Compound & Space group & Functional & Result \\
\hline
Hf$_4$SbAs$_2$P & P-6m2 & DFT (r2SCAN) & reflectance at 450 nm 40 %; reflectance at 550 nm 52 %; reflectance at 633 nm 58 %; reflectance at 650 nm 58 % \\
CaAl$_2$Si$_3$O$_{10}$ & Cc & DFT (r2SCAN) & bulk modulus B 43 GPa \\